## HfRu2TiO8 [Cmmm, no. 65]
GGA-PBEsol results
calculated band-gap energy: 0.00 eV

## NaSbW2O8 [I-4, no. 82]
HSE06+BSE results
Eb (lowest direct exciton): 0.546 eV
lowest optically allowed excitonic transition energy: 3.343 eV
refractive index at 589 nm including excitonic effects: 2.499

## CsRb2KH4 [P4/mmm, no. 123], biaxial ε∥ = -1.5%, (001) plane
N12 results
elastic strain energy: 1.409 meV per atom
direction-averaged in-plane stress σip (positive for tension): -0.444 GPa

## InAl4P4Sb [R3m, no. 160]
rev-vdW-DF2 results
remark: doubtful: it includes the strain energy of another functional's geometry
E_form: -0.43 eV atom⁻¹

## YGa2AlN4 [Pmm2, no. 25]
SevenNet-0 (machine-learned potential) results
remark: without LO-TO splitting
top zone-centre optical mode: 685 cm^-1

## NaAgCaSnS4 [I-4]
PBEsol+D3 results
remark: doubtful: it includes the strain energy of another functional's geometry
E_form: -0.94 eV atom⁻¹

## Ti3Nb2Au [P4/mmm]
PBEsol+SOC results
density of states within about 0.2 eV of the Fermi energy: 1.346 states/eV per atom

## Mg2Nb2O7 [C2/m]
CAM-B3LYP results
calculated band-gap energy: 8.19 eV

## TiPdCu [I4mm]
HSE results
density of states within about 0.2 eV of the Fermi energy: 0.353 states/eV per atom
mean magnitude of the group velocity on the Fermi surface: 4.727 10⁵ m/s

## B3N2P [I-4m2, no. 119]
rSCAN results
E_form: -0.60 eV atom⁻¹

## Li2Be2PAs [P4mm, no. 99]
PBEsol+D3 results
direction-averaged hole mass mh (harmonic mean): 0.315 m0

## AlPOTeSe2 [P1, no. 1]
HSE results
calculated Eg^dir: 2.349 eV